DFT results

Task: estimate the r²SCAN result for interstitial C at the (110) twin boundary in MnP-type NiSi (one solute atom per 0.68 nm²) (remark: not checked against measurements; the fracture surfaces are metastable).
Answer: change in Griffith work of interfacial separation per solute atom (Rice-Wang, negative if embrittling), solute kept at the site where cleavage finds it -0.30 eV, change in work of separation per area, solute retained at the site exposed by cleavage -0.07 J/m2 and free-surface segregation energy from an interstitial site in bulk NiSi (negative if bound), solute left where the cleavage finds it -1.04 eV

Task: estimate the harmonic transition-state theory on optB88-vdW//rev-vdW-DF2 result for CHNH(ads) → CNH(ads) + H(ads) on HfSi(210) (Si termination, b < c < a setting) (remark: the same calculation in rev-vdW-DF2 missed its lab check on barriers).
Answer: decadic logarithm of the forward rate coefficient in s⁻¹ at 200 °C 5.8, decadic logarithm of the forward rate coefficient in s⁻¹ at 300 °C 7.2, decadic logarithm of the forward rate coefficient in s⁻¹ at 400 °C 8.2 and log10 of the reverse rate constant in s⁻¹ at 300 °C, per site at unit coverages 9.6

Q: What does r2SCAN-D4/SMD//B3LYP-D4 with 12 explicit outer waters give for the conversion of [Sr(H2O)9]²⁺ to dissolved [Sr(C2O4)(H2O)6] in water with uptake of one C2O4²⁻ and loss of 3 H2O (ligand, in any protonation state: oxalate) (remark: the same calculation in ωB97M-V/SMD missed its lab check; the method's mean absolute error on like measurements is 1.9 log units)?
A: The lg K for complex formation at 25 °C is 3.5.

Q: What does transition-state theory on rev-vdW-DF2//r2SCAN+rVV10 (no better than guessing on published processes) give for the initial uptake of tricarbonyl(2,3-dimethylbutadiene)ruthenium after the inhibitor acetylacetone (enol) (100 Pa; a layer with a one-molecule gap in each cell wherever it stays) on clean Ru(0001) vs. SiOCH modelled as methylated a-SiO2 with 2.8 Si-CH3/nm² and 1.4 OH/nm² (precursor supplied at 10 Pa) (remark: this method missed its lab check on sticking probabilities; first steps on ideal surfaces, not a film's selectivity; one patch of a glass that a learned potential made; the slab may have a lower form; this approach missed its lab check on selectivity; uptake on Ru(0001) may be too high; uptake on SiOCH may be too low)?
A: The base-10 logarithm of the uptake rate on Ru(0001) relative to SiOCH at 150 °C is 14.3.